Calculations on CaScIn6 (P4/mmm) with DFT (PBEsol) yield a calculated energy band gap of 0.00 eV.
Calculations on triclinic Ag₃AuHg₂O₈ (P1̄) (uniaxial [100] strain of -1%) with DFT (r2SCAN) yield a calculated energy band gap of 0.85 eV.
Calculations on Al3As2Sb (P31m) (on the lattice of Ga3As2Sb) with hybrid DFT (HSE06) yield a calculated energy band gap of 1.59 eV.
Calculations on monoclinic SnGe₃Se₃Te (Pm) with PBE0@PBE yield a calculated energy band gap of 1.55 eV.
With HSE06+D3(BJ), we obtain for monoclinic Hf₂ZrSe₄Te₂ (Cm) (under 6 GPa pressure) a calculated energy band gap of 0.00 eV.
Calculations on tetragonal La₅As₄Bi (I4/mmm) with revTPSS yield a calculated energy band gap of 0.00 eV.
With DFT (r2SCAN), we obtain for Cs2UO2Cl4 (C2/m) (+0.75% biaxial strain in the (001) plane) a calculated energy band gap of 2.57 eV.
With RS-DDH, we obtain for triclinic C₂₀H₁₉NO₄ (P1̄) (ε_biax = -3.6% in the (010) plane, all other strains zero) a calculated energy band gap of 3.70 eV.